| compound | case | functional | remark | result |
|---|---|---|---|---|
| Co(EtCp)2 adsorbed on Si-terminated CoSi2(111) precovered with 4.7 I per nm² | A = 1.49 nm² | rev-vdW-DF2 | includes a transfer of charge that depends on the cell, and is probably overstated | length of the longest C-C bond within the adsorbed species 1.53 Å; longest intra-adsorbate Co-C bond length 2.06 Å |
| adsorbed AlCp(CH3CH(CH2)CH3)2 on the Al–Ru-terminated (110) surface of RuAl | - | rev-vdW-DF2 | an adsorbate's ring lies on the surface, and has nearly left its metal | length of the longest C-C bond within the adsorbed species 1.54 Å |